First-principles data

| compound | case | theory | Ni–O separation for the bond that undergoes scission in the reaction [Å] | Mayer bond order of the Ni–O bond broken in the reaction | Si–H separation for the bond that undergoes scission in the reaction [Å] | Mayer bond order of the Si–H bond broken in the reaction | r(Ni–H) for the bond made in the reaction [Å] | Mayer bond order of the Ni–H bond formed in the reaction |
|---|---|---|---|---|---|---|---|---|
| transition state of the gas-phase ligand exchange Ni(dmap)2 + Si2H6 → NiH(dmap) + CH3N(CH3)CH2CH(CH3)OSiH2SiH3 | triplet path, step 2 of 2; dmap: 1-dimethylamino-2-propoxide | ωB97X-D3(BJ) | 2.06 | 0.59 | 1.63 | 0.62 | 1.69 | 0.40 |